Relaxed structures from a DFT study of these cases:
- a 2-atom Re cluster on Si(111), with one CH3 on each top Si atom
- a single Re adatom on Si(111), with one CH3 on each top Si atom
- a 3-atom Re cluster on Si(111), with one CH3 on each top Si atom
- a 4-atom Re cluster on Si(111), with one CH3 on each top Si atom
- a 5-atom Re cluster on Si(111), with one CH3 on each top Si atom
- a 6-atom Re cluster on Si(111), with one CH3 on each top Si atom

They can include metastable forms and reference structures, such as a clean host or a free molecule. Learned potentials proposed many of the starting structures, and made any amorphous part.

A slab (C9H36Re3Si54, net moment 1 μB), relaxed in PBEsol with the first 27 atoms held:
102
Lattice="11.531 0 0 -5.7655 9.9861 0 0 0 29.4" pbc="T T F"
H 1.919 1.111 2
H 5.762 1.111 2
H 9.606 1.111 2
H -0.003 4.44 2
H 3.841 4.44 2
H 7.684 4.44 2
H -1.925 7.769 2
H 1.919 7.769 2
H 5.762 7.769 2
Si 1.919 1.111 3.496
Si 5.762 1.111 3.496
Si 9.606 1.111 3.496
Si -0.003 4.44 3.496
Si 3.841 4.44 3.496
Si 7.684 4.44 3.496
Si -1.925 7.769 3.496
Si 1.919 7.769 3.496
Si 5.762 7.769 3.496
Si 3.841 0.002 4.28
Si 7.684 0.002 4.28
Si 11.528 0.002 4.28
Si 1.919 3.33 4.28
Si 5.762 3.33 4.28
Si 9.606 3.33 4.28
Si -0.003 6.659 4.28
Si 3.841 6.659 4.28
Si 7.684 6.659 4.28
Si 3.84 0.002 6.625
Si 7.685 0.002 6.625
Si 1.92 3.327 6.627
Si 5.762 3.328 6.626
Si 9.605 3.328 6.627
Si 0.001 6.662 6.625
Si 3.847 6.66 6.623
Si 7.68 6.661 6.622
Si 5.762 9.985 6.625
Si -0.003 2.217 7.409
Si 3.84 2.219 7.412
Si 7.683 2.22 7.41
Si 1.926 5.55 7.398
Si 5.765 5.546 7.408
Si -1.927 5.552 7.392
Si -3.847 8.878 7.407
Si -0.003 8.88 7.407
Si 3.84 8.877 7.408
Si -1.96 5.572 9.736
Si 1.945 5.564 9.744
Si -0.006 2.197 9.76
Si 3.839 2.219 9.76
Si 7.682 2.218 9.757
Si 5.759 5.551 9.755
Si -3.854 8.884 9.753
Si -0.003 8.883 9.754
Si 3.842 8.879 9.755
Si -0.012 4.457 10.428
Si 7.677 4.435 10.549
Si -1.928 7.784 10.546
Si 1.917 7.777 10.548
Si 5.761 7.768 10.549
Si 1.925 1.108 10.566
Si 5.761 1.112 10.553
Si 9.595 1.107 10.561
Si 3.847 4.433 10.557
C 0.003 4.471 12.363
C -1.929 7.781 12.449
C 1.929 1.05 12.464
C 5.761 1.107 12.456
C 9.579 1.059 12.462
C 3.901 4.432 12.455
C 7.716 4.441 12.452
C 1.912 7.762 12.453
C 5.762 7.756 12.451
H 0.661 3.541 12.631
H -1.05 4.345 12.743
H 0.484 5.423 12.719
H 2.575 0.231 12.818
H 10.168 0.206 12.834
H 6.365 0.273 12.847
H 8.548 0.947 12.835
H 8.364 3.638 12.842
H 4.626 3.682 12.81
H 4.219 5.414 12.839
H 8.096 5.4 12.838
H 6.414 6.957 12.837
H -2.946 7.629 12.844
H 0.891 7.647 12.849
H 4.748 7.583 12.843
H -1.554 8.739 12.84
H 0.917 0.876 12.864
H 4.739 1.003 12.851
H 2.291 1.987 12.921
H 6.182 2.044 12.852
H 10.005 1.967 12.926
H 2.931 4.187 12.926
H 6.708 4.288 12.868
H 2.524 6.936 12.85
H -1.288 6.983 12.857
H 2.319 8.705 12.851
H 6.123 8.715 12.855
Re 0.292 4.012 14.483
Re -0.139 2.608 16.277
Re 1.664 3.751 16.372

A slab (C9H36Re3Si54, net moment 1 μB), relaxed in rev-vdW-DF2 with the first 27 atoms held:
102
Lattice="11.531 0 0 -5.7655 9.9861 0 0 0 29.4" pbc="T T F"
H 1.919 1.111 2
H 5.762 1.111 2
H 9.606 1.111 2
H -0.003 4.44 2
H 3.841 4.44 2
H 7.684 4.44 2
H -1.925 7.769 2
H 1.919 7.769 2
H 5.762 7.769 2
Si 1.919 1.111 3.496
Si 5.762 1.111 3.496
Si 9.606 1.111 3.496
Si -0.003 4.44 3.496
Si 3.841 4.44 3.496
Si 7.684 4.44 3.496
Si -1.925 7.769 3.496
Si 1.919 7.769 3.496
Si 5.762 7.769 3.496
Si 3.841 0.002 4.28
Si 7.684 0.002 4.28
Si 11.528 0.002 4.28
Si 1.919 3.33 4.28
Si 5.762 3.33 4.28
Si 9.606 3.33 4.28
Si -0.003 6.659 4.28
Si 3.841 6.659 4.28
Si 7.684 6.659 4.28
Si 3.841 0.001 6.636
Si 7.684 0.001 6.637
Si 11.528 0.001 6.636
Si 1.919 3.33 6.636
Si 5.764 3.331 6.635
Si 9.605 3.33 6.635
Si -0.003 6.659 6.637
Si 3.841 6.659 6.637
Si 7.684 6.656 6.635
Si -0.005 2.222 7.425
Si 3.844 2.222 7.424
Si 7.684 2.22 7.431
Si -1.925 5.549 7.431
Si 1.919 5.549 7.431
Si 5.762 5.549 7.433
Si -3.847 8.874 7.424
Si -0.003 8.878 7.432
Si 3.841 8.877 7.431
Si -0.004 2.22 9.779
Si 3.843 2.221 9.776
Si 7.684 2.219 9.789
Si -1.924 5.55 9.789
Si 1.92 5.549 9.789
Si 5.761 5.55 9.792
Si -3.846 8.875 9.777
Si -0.003 8.878 9.789
Si 3.841 8.877 9.788
Si 1.921 1.11 10.557
Si 5.76 1.111 10.584
Si 9.607 1.111 10.581
Si -0.002 4.437 10.58
Si 3.84 4.436 10.584
Si 7.685 4.439 10.583
Si -1.926 7.77 10.583
Si 1.919 7.768 10.585
Si 5.765 7.771 10.585
C 1.932 1.101 12.46
C 5.756 1.115 12.501
C 9.613 1.114 12.496
C -0.007 4.432 12.499
C 3.837 4.426 12.5
C 7.685 4.438 12.5
C -1.93 7.773 12.499
C 1.919 7.767 12.501
C 5.768 7.774 12.502
H 2.574 0.299 12.849
H 6.38 0.301 12.897
H 10.256 0.315 12.894
H 0.923 0.946 12.869
H 4.737 0.985 12.896
H 8.599 0.966 12.896
H 2.308 2.052 12.864
H 6.151 2.064 12.891
H 9.996 2.069 12.885
H 0.609 3.609 12.895
H 4.48 3.623 12.887
H 8.318 3.629 12.892
H -1.031 4.304 12.88
H 2.823 4.262 12.895
H 6.668 4.294 12.893
H 0.39 5.377 12.898
H 4.207 5.381 12.9
H 8.069 5.391 12.893
H -1.295 6.967 12.895
H 2.555 6.96 12.894
H 6.399 6.962 12.893
H -2.948 7.627 12.89
H 0.903 7.619 12.894
H 4.75 7.632 12.895
H -1.554 8.727 12.895
H 2.299 8.72 12.896
H 6.155 8.725 12.898
Re 0.495 2.406 15.879
Re 1.131 0.214 16.143
Re 2.605 1.988 16.167

A slab (C9H36Re3Si54, net moment 1 μB), relaxed in PBEsol with the first 27 atoms held:
102
Lattice="11.531 0 0 -5.7655 9.9861 0 0 0 29.4" pbc="T T F"
H 1.919 1.111 2
H 5.762 1.111 2
H 9.606 1.111 2
H -0.003 4.44 2
H 3.841 4.44 2
H 7.684 4.44 2
H -1.925 7.769 2
H 1.919 7.769 2
H 5.762 7.769 2
Si 1.919 1.111 3.496
Si 5.762 1.111 3.496
Si 9.606 1.111 3.496
Si -0.003 4.44 3.496
Si 3.841 4.44 3.496
Si 7.684 4.44 3.496
Si -1.925 7.769 3.496
Si 1.919 7.769 3.496
Si 5.762 7.769 3.496
Si 3.841 0.002 4.28
Si 7.684 0.002 4.28
Si 11.528 0.002 4.28
Si 1.919 3.33 4.28
Si 5.762 3.33 4.28
Si 9.606 3.33 4.28
Si -0.003 6.659 4.28
Si 3.841 6.659 4.28
Si 7.684 6.659 4.28
Si 3.837 0.002 6.627
Si 11.529 0.002 6.626
Si -1.92 3.332 6.623
Si 1.916 3.333 6.624
Si 5.762 3.333 6.627
Si -0.005 6.654 6.623
Si 3.84 6.659 6.626
Si 7.683 6.66 6.626
Si 1.919 9.984 6.626
Si -0.002 2.22 7.408
Si 3.837 2.224 7.404
Si 7.689 2.221 7.394
Si -1.928 5.549 7.409
Si 1.918 5.551 7.408
Si 5.762 5.551 7.41
Si -3.848 8.878 7.411
Si -0.006 8.873 7.398
Si 3.842 8.877 7.408
Si 7.718 2.239 9.74
Si -0.004 8.847 9.745
Si 0.002 2.224 9.754
Si 3.817 2.237 9.754
Si 1.918 5.548 9.755
Si -1.923 5.552 9.756
Si 5.761 5.553 9.758
Si -3.848 8.88 9.759
Si 3.843 8.877 9.755
Si 5.774 1.111 10.422
Si -0.003 4.441 10.549
Si 1.913 1.107 10.561
Si 9.618 1.106 10.55
Si 7.683 4.45 10.551
Si 3.841 4.451 10.56
Si -1.935 7.766 10.559
Si 1.926 7.766 10.55
Si 5.763 7.77 10.552
C 5.782 1.109 12.354
C 1.892 1.119 12.461
C 9.634 1.113 12.453
C -0.007 4.442 12.452
C 7.679 4.425 12.453
C 3.805 4.486 12.46
C -1.954 7.72 12.459
C 1.913 7.777 12.454
C 5.758 7.77 12.455
H 6.432 0.26 12.715
H 4.674 0.938 12.665
H 6.148 2.116 12.715
H 10.285 0.312 12.836
H 0.866 0.977 12.837
H 10.015 2.071 12.839
H 0.638 3.643 12.849
H 8.321 3.619 12.842
H -1.024 4.284 12.843
H 2.776 4.359 12.83
H 0.361 5.403 12.845
H 4.182 5.452 12.832
H -1.298 6.919 12.835
H -2.974 7.517 12.823
H 4.737 7.643 12.846
H 0.891 7.655 12.849
H 2.52 0.321 12.889
H 8.63 0.956 12.879
H 2.269 2.073 12.864
H 4.415 3.691 12.926
H 6.664 4.269 12.856
H 8.055 5.377 12.858
H 2.529 6.957 12.854
H 6.377 6.95 12.851
H -1.625 8.664 12.929
H 2.316 8.722 12.853
H 6.158 8.717 12.851
Re 5.409 1.086 14.503
Re 4.576 2.09 16.424
Re -0.813 9.974 16.517

A slab (C9H36Re3Si54, net moment 1 μB), relaxed in rev-vdW-DF2 with the first 27 atoms held:
102
Lattice="11.531 0 0 -5.7655 9.9861 0 0 0 29.4" pbc="T T F"
H 1.919 1.111 2
H 5.762 1.111 2
H 9.606 1.111 2
H -0.003 4.44 2
H 3.841 4.44 2
H 7.684 4.44 2
H -1.925 7.769 2
H 1.919 7.769 2
H 5.762 7.769 2
Si 1.919 1.111 3.496
Si 5.762 1.111 3.496
Si 9.606 1.111 3.496
Si -0.003 4.44 3.496
Si 3.841 4.44 3.496
Si 7.684 4.44 3.496
Si -1.925 7.769 3.496
Si 1.919 7.769 3.496
Si 5.762 7.769 3.496
Si 3.841 0.002 4.28
Si 7.684 0.002 4.28
Si 11.528 0.002 4.28
Si 1.919 3.33 4.28
Si 5.762 3.33 4.28
Si 9.606 3.33 4.28
Si -0.003 6.659 4.28
Si 3.841 6.659 4.28
Si 7.684 6.659 4.28
Si 3.838 0.002 6.637
Si 11.528 0.002 6.637
Si -1.919 3.333 6.633
Si 1.917 3.333 6.635
Si 5.762 3.333 6.637
Si -0.004 6.654 6.634
Si 3.84 6.659 6.637
Si 7.684 6.66 6.637
Si 1.92 9.985 6.637
Si -0.002 2.22 7.431
Si 3.838 2.223 7.426
Si 7.69 2.223 7.415
Si -1.927 5.549 7.432
Si 1.919 5.551 7.431
Si 5.762 5.551 7.432
Si -3.848 8.878 7.433
Si -0.005 8.873 7.42
Si 3.842 8.877 7.432
Si 0.002 2.224 9.788
Si 3.819 2.235 9.784
Si 7.716 2.237 9.77
Si 1.917 5.548 9.789
Si -1.923 5.55 9.789
Si 5.761 5.553 9.79
Si -0.004 8.85 9.776
Si -3.848 8.879 9.79
Si 3.843 8.877 9.789
Si 5.774 1.111 10.468
Si 1.913 1.107 10.598
Si 9.616 1.107 10.588
Si -0.003 4.441 10.591
Si 3.841 4.45 10.595
Si 7.683 4.448 10.589
Si -1.934 7.766 10.594
Si 1.925 7.766 10.59
Si 5.763 7.769 10.592
C 5.794 1.11 12.412
C 1.897 1.114 12.509
C 9.624 1.113 12.502
C -0.006 4.443 12.504
C 7.676 4.426 12.502
C 3.82 4.468 12.505
C -1.949 7.738 12.504
C 1.909 7.777 12.504
C 5.759 7.768 12.506
H 4.704 0.939 12.717
H 6.446 0.273 12.758
H 6.163 2.107 12.759
H 2.512 0.304 12.93
H 10.261 0.306 12.892
H 0.874 0.985 12.89
H 8.617 0.968 12.919
H 2.288 2.059 12.914
H 10.011 2.064 12.893
H 0.632 3.64 12.903
H 8.304 3.614 12.896
H 4.437 3.67 12.945
H -1.021 4.293 12.897
H 2.799 4.332 12.889
H 6.66 4.288 12.9
H 0.37 5.398 12.898
H 4.199 5.426 12.891
H 8.063 5.371 12.907
H -1.299 6.941 12.893
H 6.369 6.945 12.903
H 2.517 6.954 12.907
H -2.966 7.553 12.88
H 4.738 7.648 12.897
H 0.889 7.663 12.897
H 2.319 8.716 12.904
H 6.165 8.709 12.904
H -1.609 8.685 12.951
Re 5.384 1.085 14.647
Re 4.474 2.083 16.553
Re -0.918 9.954 16.643

A slab (C9H36Re4Si54), relaxed in r2SCAN+rVV10 with the first 27 atoms held:
103
Lattice="11.531 0 0 -5.7655 9.9861 0 0 0 29.4" pbc="T T F"
H 1.919 1.111 2
H 5.762 1.111 2
H 9.606 1.111 2
H -0.003 4.44 2
H 3.841 4.44 2
H 7.684 4.44 2
H -1.925 7.769 2
H 1.919 7.769 2
H 5.762 7.769 2
Si 1.919 1.111 3.496
Si 5.762 1.111 3.496
Si 9.606 1.111 3.496
Si -0.003 4.44 3.496
Si 3.841 4.44 3.496
Si 7.684 4.44 3.496
Si -1.925 7.769 3.496
Si 1.919 7.769 3.496
Si 5.762 7.769 3.496
Si 3.841 0.002 4.28
Si 7.684 0.002 4.28
Si 11.528 0.002 4.28
Si 1.919 3.33 4.28
Si 5.762 3.33 4.28
Si 9.606 3.33 4.28
Si -0.003 6.659 4.28
Si 3.841 6.659 4.28
Si 7.684 6.659 4.28
Si 3.836 0.003 6.635
Si 7.675 0.01 6.638
Si 11.525 0.001 6.634
Si 1.919 3.331 6.632
Si 5.763 3.329 6.639
Si 9.601 3.329 6.64
Si -3.847 6.662 6.634
Si -0.002 6.663 6.632
Si 3.83 6.656 6.623
Si -0.004 2.223 7.42
Si 3.837 2.223 7.429
Si 1.912 5.549 7.427
Si -1.922 5.554 7.42
Si 5.751 5.557 7.406
Si -3.853 8.88 7.429
Si -0.011 8.881 7.429
Si 3.829 8.874 7.404
Si 7.68 2.227 7.46
Si 3.824 8.851 9.749
Si 0.007 2.228 9.773
Si 3.838 2.224 9.783
Si 7.672 2.227 9.837
Si 1.91 5.549 9.782
Si -1.907 5.571 9.772
Si 5.73 5.566 9.752
Si -3.853 8.882 9.784
Si -0.011 8.887 9.784
Si 9.619 1.082 10.518
Si 7.672 4.495 10.51
Si 1.917 1.113 10.585
Si 5.739 1.109 10.611
Si -0.009 4.44 10.593
Si 3.83 4.442 10.582
Si -1.934 7.78 10.59
Si 1.899 7.768 10.584
Si 5.747 7.777 10.574
C 9.744 0.958 12.436
C 7.606 4.689 12.411
C 1.936 1.103 12.49
C 5.683 1.06 12.505
C 0.049 4.417 12.49
C 3.859 4.455 12.485
C -1.956 7.75 12.495
C 1.878 7.753 12.486
C 5.678 7.807 12.483
H 10.307 0.068 12.716
H 7.642 5.741 12.687
H 8.669 0.913 12.808
H 10.284 1.878 12.762
H 0.772 3.674 12.831
H 8.547 4.144 12.774
H 6.657 4.229 12.758
H 4.644 7.824 12.833
H 6.298 0.249 12.901
H 2.533 0.269 12.863
H 4.662 0.912 12.859
H 0.933 1.004 12.906
H 2.369 2.023 12.884
H 4.489 3.654 12.878
H 2.857 4.32 12.895
H 0.362 5.385 12.884
H 4.245 5.403 12.864
H -1.451 6.864 12.885
H 6.151 6.935 12.93
H 2.512 6.957 12.881
H 0.864 7.582 12.851
H -2.979 7.74 12.876
H -1.46 8.63 12.908
H 2.22 8.699 12.913
H 6.185 8.69 12.877
H 6.07 1.977 12.964
H -0.909 4.165 12.957
Re 7.897 3.628 14.531
Re 9.108 1.778 14.555
Re 7.782 1.669 16.49
Re 8.856 3.543 16.675

A slab (C9H36Re4Si54, net moment 2 μB), relaxed in r2SCAN+rVV10 with the first 27 atoms held:
103
Lattice="11.531 0 0 -5.7655 9.9861 0 0 0 29.4" pbc="T T F"
H 1.919 1.111 2
H 5.762 1.111 2
H 9.606 1.111 2
H -0.003 4.44 2
H 3.841 4.44 2
H 7.684 4.44 2
H -1.925 7.769 2
H 1.919 7.769 2
H 5.762 7.769 2
Si 1.919 1.111 3.496
Si 5.762 1.111 3.496
Si 9.606 1.111 3.496
Si -0.003 4.44 3.496
Si 3.841 4.44 3.496
Si 7.684 4.44 3.496
Si -1.925 7.769 3.496
Si 1.919 7.769 3.496
Si 5.762 7.769 3.496
Si 3.841 0.002 4.28
Si 7.684 0.002 4.28
Si 11.528 0.002 4.28
Si 1.919 3.33 4.28
Si 5.762 3.33 4.28
Si 9.606 3.33 4.28
Si -0.003 6.659 4.28
Si 3.841 6.659 4.28
Si 7.684 6.659 4.28
Si 7.681 0.003 6.633
Si 11.525 0.003 6.633
Si 1.912 3.332 6.633
Si 5.76 3.331 6.634
Si 9.603 3.331 6.634
Si -0.008 6.663 6.631
Si 3.84 6.663 6.634
Si 7.683 6.659 6.633
Si -1.931 9.982 6.629
Si -0.01 2.223 7.429
Si 3.833 2.216 7.411
Si 7.679 2.222 7.426
Si -1.928 5.551 7.426
Si 1.912 5.555 7.418
Si 5.759 5.552 7.428
Si -3.854 8.878 7.427
Si -0.01 8.883 7.425
Si 3.836 8.883 7.427
Si -0.01 2.225 9.783
Si 3.832 2.197 9.759
Si 7.682 2.223 9.778
Si -1.924 5.558 9.779
Si 1.897 5.572 9.771
Si 5.778 5.568 9.784
Si -3.852 8.878 9.78
Si -0.011 8.884 9.777
Si 3.839 8.886 9.779
Si 3.83 4.437 10.48
Si 1.904 1.11 10.582
Si 5.759 1.117 10.579
Si 9.598 1.117 10.585
Si -0.009 4.444 10.583
Si 7.689 4.44 10.577
Si -1.932 7.775 10.584
Si 1.912 7.789 10.579
Si 5.753 7.784 10.596
C 3.776 4.333 12.41
C 1.886 1.079 12.486
C 5.734 1.124 12.485
C 9.585 1.116 12.489
C 0.002 4.449 12.491
C 7.712 4.435 12.481
C -1.942 7.765 12.488
C 1.876 7.816 12.478
C 5.741 7.784 12.495
H 4.426 3.498 12.712
H 2.732 4.165 12.703
H 4.164 5.356 12.749
H 0.856 7.697 12.848
H 2.474 0.243 12.868
H 6.322 0.296 12.886
H 10.149 0.271 12.888
H 0.866 0.964 12.855
H 4.717 1.022 12.868
H 8.565 1.045 12.872
H 2.291 1.994 12.921
H 6.152 2.05 12.888
H 10.027 2.032 12.884
H 0.555 3.595 12.888
H 8.313 3.607 12.862
H 6.704 4.34 12.899
H -1.014 4.395 12.887
H 0.465 5.359 12.882
H 8.13 5.367 12.867
H -1.338 6.944 12.877
H 2.483 7.025 12.929
H 6.331 6.961 12.907
H -2.957 7.648 12.874
H 4.731 7.673 12.895
H -1.537 8.696 12.888
H 6.152 8.714 12.892
H 2.261 8.764 12.861
Re 4.058 4.844 14.652
Re 6.038 5.102 15.681
Re 2.682 6.063 15.945
Re 4.673 6.35 16.994

A slab (C9H36Re4Si54), relaxed in r2SCAN+rVV10 with the first 27 atoms held:
103
Lattice="11.531 0 0 -5.7655 9.9861 0 0 0 29.4" pbc="T T F"
H 1.919 1.111 2
H 5.762 1.111 2
H 9.606 1.111 2
H -0.003 4.44 2
H 3.841 4.44 2
H 7.684 4.44 2
H -1.925 7.769 2
H 1.919 7.769 2
H 5.762 7.769 2
Si 1.919 1.111 3.496
Si 5.762 1.111 3.496
Si 9.606 1.111 3.496
Si -0.003 4.44 3.496
Si 3.841 4.44 3.496
Si 7.684 4.44 3.496
Si -1.925 7.769 3.496
Si 1.919 7.769 3.496
Si 5.762 7.769 3.496
Si 3.841 0.002 4.28
Si 7.684 0.002 4.28
Si 11.528 0.002 4.28
Si 1.919 3.33 4.28
Si 5.762 3.33 4.28
Si 9.606 3.33 4.28
Si -0.003 6.659 4.28
Si 3.841 6.659 4.28
Si 7.684 6.659 4.28
Si -0.003 0.004 6.628
Si 3.842 0.004 6.628
Si 7.68 0.004 6.625
Si 1.919 3.33 6.629
Si 5.764 3.326 6.627
Si 9.607 3.33 6.629
Si -3.844 6.659 6.628
Si -0.002 6.659 6.629
Si 3.84 6.657 6.628
Si -0.003 2.222 7.415
Si 3.841 2.222 7.416
Si 7.686 2.22 7.416
Si -1.923 5.549 7.413
Si 1.918 5.549 7.415
Si 5.764 5.546 7.406
Si -3.846 8.88 7.409
Si -0.003 8.878 7.413
Si 3.836 8.88 7.4
Si 3.82 8.888 9.747
Si -0.001 2.223 9.765
Si 3.842 2.221 9.766
Si 7.684 2.22 9.766
Si -1.922 5.549 9.762
Si 1.918 5.548 9.766
Si 5.765 5.53 9.754
Si -3.835 8.887 9.759
Si -0.006 8.881 9.762
Si 5.753 7.768 10.474
Si 1.919 1.117 10.56
Si 5.763 1.111 10.561
Si 9.609 1.114 10.557
Si -0.004 4.44 10.561
Si 3.839 4.44 10.56
Si 7.693 4.438 10.558
Si -1.922 7.766 10.556
Si 1.912 7.766 10.555
C 5.712 7.763 12.403
C 1.932 1.125 12.462
C 5.763 1.111 12.465
C 9.62 1.091 12.463
C -0.002 4.441 12.466
C 7.707 4.422 12.458
C 3.853 4.452 12.467
C -1.915 7.769 12.458
C 1.908 7.771 12.461
H 5.102 6.92 12.749
H 6.777 7.647 12.721
H 8.717 4.258 12.839
H 1.301 6.951 12.849
H -0.897 7.67 12.842
H 1.497 8.705 12.849
H 5.297 8.713 12.757
H 1.338 0.311 12.884
H 5.147 0.301 12.859
H 9.017 0.269 12.853
H 2.945 1.011 12.853
H 6.774 0.988 12.856
H 10.635 0.978 12.851
H 9.214 2.02 12.868
H 1.527 2.061 12.852
H 5.367 2.051 12.856
H -0.588 3.608 12.859
H 3.272 3.619 12.867
H 7.071 3.626 12.852
H 1.013 4.348 12.856
H 4.87 4.366 12.855
H -0.431 5.365 12.859
H 3.42 5.375 12.859
H 7.358 5.363 12.891
H -2.502 6.946 12.87
H 2.915 7.658 12.868
H -2.333 8.693 12.865
Re 6.374 7.71 14.822
Re 7.207 6.21 16.288
Re -2.605 7.651 16.272
Re -4.242 9.184 16.261

A slab (C9H36Re4Si54, net moment 2 μB), relaxed in r2SCAN+rVV10 with the first 27 atoms held:
103
Lattice="11.531 0 0 -5.7655 9.9861 0 0 0 29.4" pbc="T T F"
H 1.919 1.111 2
H 5.762 1.111 2
H 9.606 1.111 2
H -0.003 4.44 2
H 3.841 4.44 2
H 7.684 4.44 2
H -1.925 7.769 2
H 1.919 7.769 2
H 5.762 7.769 2
Si 1.919 1.111 3.496
Si 5.762 1.111 3.496
Si 9.606 1.111 3.496
Si -0.003 4.44 3.496
Si 3.841 4.44 3.496
Si 7.684 4.44 3.496
Si -1.925 7.769 3.496
Si 1.919 7.769 3.496
Si 5.762 7.769 3.496
Si 3.841 0.002 4.28
Si 7.684 0.002 4.28
Si 11.528 0.002 4.28
Si 1.919 3.33 4.28
Si 5.762 3.33 4.28
Si 9.606 3.33 4.28
Si -0.003 6.659 4.28
Si 3.841 6.659 4.28
Si 7.684 6.659 4.28
Si 3.838 0.005 6.626
Si 7.686 0.004 6.63
Si 11.529 0 6.629
Si 1.918 3.324 6.623
Si 5.764 3.331 6.628
Si 9.607 3.331 6.628
Si -0.006 6.66 6.628
Si 3.842 6.658 6.629
Si 7.684 6.659 6.629
Si -0.004 2.218 7.412
Si 3.841 2.224 7.412
Si 7.686 2.223 7.415
Si -1.926 5.549 7.415
Si 1.917 5.543 7.396
Si 5.764 5.549 7.415
Si -3.845 8.878 7.414
Si -0.005 8.882 7.406
Si 3.841 8.877 7.417
Si 1.915 5.522 9.741
Si -0.003 2.215 9.759
Si 3.838 2.224 9.76
Si 7.687 2.224 9.763
Si -1.927 5.551 9.766
Si 5.766 5.55 9.765
Si -3.844 8.882 9.763
Si -0.022 8.896 9.755
Si 3.858 8.888 9.772
Si 1.91 7.757 10.46
Si 1.92 1.113 10.558
Si 5.762 1.127 10.555
Si 9.606 1.12 10.567
Si -0.01 4.432 10.553
Si 3.845 4.443 10.557
Si 7.684 4.44 10.561
Si -1.927 7.768 10.562
Si 5.774 7.765 10.562
C 1.85 7.651 12.392
C 1.929 1.113 12.462
C 9.632 1.13 12.466
C 5.751 1.16 12.454
C -0.017 4.407 12.458
C 7.683 4.44 12.467
C 3.829 4.456 12.462
C -1.912 7.77 12.469
C 5.808 7.769 12.464
H 2.444 6.773 12.691
H 0.79 7.551 12.673
H 2.317 8.647 12.736
H 4.745 1.011 12.849
H 6.116 2.123 12.818
H 10.034 2.07 12.847
H 0.587 3.583 12.842
H -1.032 4.282 12.838
H 6.414 6.946 12.846
H 6.233 8.702 12.839
H 2.543 0.298 12.85
H 10.25 0.319 12.858
H 6.394 0.387 12.887
H 0.92 0.992 12.86
H 8.636 0.991 12.894
H 2.333 2.048 12.852
H 4.445 3.648 12.861
H 8.265 3.605 12.86
H 2.818 4.32 12.851
H 6.668 4.354 12.857
H 0.379 5.332 12.88
H 4.22 5.395 12.863
H 8.113 5.364 12.859
H -1.354 6.916 12.86
H -2.926 7.706 12.867
H 4.808 7.673 12.9
H -1.455 8.679 12.869
Re 2.112 8.167 14.598
Re 3.986 8.502 15.829
Re 1.468 9.945 15.865
Re 2.327 8.497 17.327

A slab (C9H36Re4Si54), relaxed in r2SCAN+rVV10 with the first 27 atoms held:
103
Lattice="11.531 0 0 -5.7655 9.9861 0 0 0 29.4" pbc="T T F"
H 1.919 1.111 2
H 5.762 1.111 2
H 9.606 1.111 2
H -0.003 4.44 2
H 3.841 4.44 2
H 7.684 4.44 2
H -1.925 7.769 2
H 1.919 7.769 2
H 5.762 7.769 2
Si 1.919 1.111 3.496
Si 5.762 1.111 3.496
Si 9.606 1.111 3.496
Si -0.003 4.44 3.496
Si 3.841 4.44 3.496
Si 7.684 4.44 3.496
Si -1.925 7.769 3.496
Si 1.919 7.769 3.496
Si 5.762 7.769 3.496
Si 3.841 0.002 4.28
Si 7.684 0.002 4.28
Si 11.528 0.002 4.28
Si 1.919 3.33 4.28
Si 5.762 3.33 4.28
Si 9.606 3.33 4.28
Si -0.003 6.659 4.28
Si 3.841 6.659 4.28
Si 7.684 6.659 4.28
Si 7.681 0.004 6.634
Si 11.524 0.003 6.633
Si 1.914 3.331 6.631
Si 5.76 3.331 6.631
Si 9.603 3.332 6.634
Si -3.846 6.663 6.63
Si -0.011 6.663 6.63
Si 3.837 6.662 6.631
Si -1.928 9.985 6.63
Si -0.008 2.224 7.428
Si 3.835 2.218 7.413
Si 7.678 2.224 7.429
Si -1.931 5.551 7.43
Si 1.908 5.555 7.412
Si 5.761 5.555 7.414
Si -3.853 8.882 7.428
Si -0.008 8.882 7.43
Si 3.835 8.881 7.428
Si -0.008 2.227 9.781
Si 3.834 2.218 9.76
Si 7.678 2.227 9.783
Si -1.931 5.554 9.784
Si 1.905 5.56 9.759
Si 5.763 5.56 9.761
Si -3.853 8.886 9.782
Si -0.007 8.883 9.785
Si 3.834 8.883 9.781
Si 3.83 4.446 10.512
Si 1.913 1.121 10.579
Si 5.751 1.12 10.577
Si 9.598 1.118 10.577
Si -0.008 4.447 10.577
Si 7.671 4.448 10.578
Si -1.934 7.776 10.578
Si 1.912 7.771 10.58
Si 5.753 7.774 10.576
C 3.809 4.445 12.399
C 1.918 1.121 12.486
C 5.737 1.125 12.486
C 9.593 1.117 12.483
C -0.003 4.443 12.485
C 7.653 4.451 12.489
C -1.94 7.769 12.486
C 1.909 7.759 12.488
C 5.743 7.762 12.482
H 4.414 3.635 12.814
H 2.798 4.323 12.792
H 4.203 5.377 12.811
H 2.521 0.296 12.872
H 6.366 0.327 12.883
H 10.221 0.314 12.873
H 0.907 1.009 12.881
H 4.722 0.981 12.863
H 8.583 0.976 12.873
H 2.333 2.051 12.883
H 6.104 2.077 12.876
H 9.975 2.062 12.873
H 0.621 3.633 12.87
H 8.256 3.632 12.886
H -1.013 4.31 12.878
H 6.633 4.335 12.868
H 0.393 5.382 12.878
H 8.055 5.39 12.875
H -1.337 6.946 12.873
H 2.508 6.933 12.879
H 6.361 6.952 12.873
H 4.732 7.615 12.868
H -2.954 7.657 12.872
H 0.895 7.65 12.876
H -1.531 8.701 12.879
H 2.322 8.691 12.88
H 6.125 8.703 12.882
Re 5.815 4.673 15.73
Re 4.596 2.805 15.789
Re 2.732 4.022 15.948
Re 3.954 5.891 15.898
